r²SCAN gives InGa3BBi5 (R3m) a volume of 31.0 A^3/atom.